Computed values

Crystal; Symmetry; Functional; Computed smallest direct gap [eV]
ordered Mg0.8Zn0.2Se; I4/m, no. 87; PBEsol0; 2.930